| compound | symmetry | functional | DOS within ~0.2 eV of EF [states/eV per atom] |
|---|---|---|---|
| YRuPdSi2 | I-4m2, No. 119 | LDA (VWN) | 0.475 |